First-principles data

| Crystal | Space group | System | Theory | Calculated smallest direct gap [eV] |
|---|---|---|---|---|
| cesium hexachloroplumbate(IV) (Cs<sub>2</sub>PbCl<sub>6</sub>) | Fm-3m, cubic | (001)-plane biaxial strain: +2.4% | DFT-HSE06 | 2.553 |